polar orthorhombic (Pca21) ZrO2 with Al on 6.25% of the cation sites, Si on 3.12% of the cation sites and compensating vacancies on 1.56% of the O sites, stress-free, one quasi-random Zr29Al2SiO63 cell, single domain, axis 1 the long one and 3 along the polarization as counted from fluorite | r²SCAN (remark: not checked against measurements; the polar phase is strongly distorted) | stiffness coefficient C11 276 GPa | stiffness coefficient C22 381 GPa | stiffness coefficient C33 392 GPa | stiffness coefficient C23 138 GPa | stiffness coefficient C13 89 GPa | stiffness coefficient C12 114 GPa
wurtzite AlN with B on 12.5% of the cation sites and Y on 12.5% of the cation sites, stress-free, one quasi-random Al36B6Y6N48 cell, single domain | HSE06 (remark: not checked against measurements) | stiffness coefficient C11 296 GPa | stiffness coefficient C12 128 GPa | stiffness coefficient C13 121 GPa | stiffness coefficient C33 275 GPa | stiffness coefficient C44 90 GPa